{"formula": "hydroxylated rutile SnO2(110), with 4.7 terminal OH and 4.7 bridging OH per nm²", "case": "reaction O-H* + SnH4 → O-SnH3* + H2 (first ligand exchange), 1.29 nm² cell", "xc": "r²SCAN+rVV10", "remark": "sensitive to the slab's thickness", "qB(reacting Sn, TS) [e]": 1.72}